DFT results

r²SCAN gives Ba12Pd6Sb (Im-3, #204) a shortest Pd–Pd bond length of 2.75 Å, a d_NN(Ba–Pd) of 3.13 Å and a d_NN(Ba–Sb) of 4.07 Å.

r2SCAN+rVV10 predicts that Fr3Cl2F (P-3m1, #164) has an EFG V_zz (Cl) of 0.59 ×10²¹ V/m², a η_Q(Cl) of 0.00, a magnitude of C_Q(Cl) of 1.16 MHz, a Cl NQR frequency ν_NQR (highest line) of 0.582 MHz, an EFG V_zz (F) of -0.098 ×10²¹ V/m² and a η_Q(F) of 0.00.